Computed values

Neutral aluminum on the phosphorus site (Al_P) (site 3 of 3) in Ga6AlP3As4 (Imm2, orthorhombic) (28-atom cell) was studied in DFT (LDA) (remark: doubtful), where its net magnetic moment of the simulation cell (spin only) equals 0.217 Bohr magnetons and its highest spin magnetic moment among all atomic sites equals 0.078 Bohr magnetons.
A neutral silicon self-interstitial (Si_i) in SnSi15 (P3m1, trigonal) (64-atom cell, Si-rich) was studied in DFT-PBEsol (remark: doubtful: a label or description may not fit the structure that was computed), where its E_f equals 1.68 eV.
A (100) slab of BaZnO2 (Pna21, orthorhombic) (12.6 Å film) was studied in DFT-r2SCAN, where its electron affinity (EA) equals 0.67 eV.
Within DFT (LDA), a (100) slab of Ti3Sn (I4/mmm, tetragonal) (4.0 Å film) is found to have a WF of 3.89 eV.